{"compound": "orthorhombic VFe2Pt6", "space_group": "Fmmm, No. 69", "method": "DFT (r2SCAN)", "average Bader charge of V [e]": 1.33, "average Bader charge of Fe [e]": 0.82, "average Bader charge of Pt [e]": -0.50}
{"compound": "Sr5Pt2", "space_group": "C2/c", "method": "DFT (r2SCAN)", "average Bader charge of Sr [e]": 1.04, "average Bader charge of Pt [e]": -2.61}
{"compound": "rhombohedral Ba2NiRuO6", "space_group": "R-3m, No. 166", "method": "r2SCAN+U", "average Bader charge of Ba [e]": 1.62, "average Bader charge of Ni [e]": 1.35, "average Bader charge of Ru [e]": 2.17, "average Bader charge of O [e]": -1.13}
{"compound": "monoclinic Rb2ThCl8", "space_group": "C2/m, No. 12", "method": "r2SCAN+rVV10", "average Bader charge of Rb [e]": 0.89, "average Bader charge of Th [e]": 2.63, "average Bader charge of Cl [e]": -0.55}
{"compound": "orthorhombic LaY2Mg2", "space_group": "Cmcm, No. 63", "method": "DFT (r2SCAN)", "average Bader charge of La [e]": 0.53, "average Bader charge of Y [e]": 0.63, "average Bader charge of Mg [e]": -0.85}
{"compound": "LaMgCuAg", "space_group": "F-43m", "method": "DFT (r2SCAN)", "average Bader charge of La [e]": 1.32, "average Bader charge of Mg [e]": 1.36, "average Bader charge of Cu [e]": -1.25, "average Bader charge of Ag [e]": -1.43}
{"compound": "cubic CuInCr4Te8", "space_group": "F-43m, No. 216", "method": "r2SCAN+rVV10", "average Bader charge of Cu [e]": 0.27, "average Bader charge of In [e]": 0.80, "average Bader charge of Cr [e]": 1.03, "average Bader charge of Te [e]": -0.65}
{"compound": "orthorhombic Au4SnSb3", "space_group": "Imm2, No. 44", "method": "DFT (r2SCAN)", "average Bader charge of Au [e]": -0.51, "average Bader charge of Sn [e]": 0.74, "average Bader charge of Sb [e]": 0.44}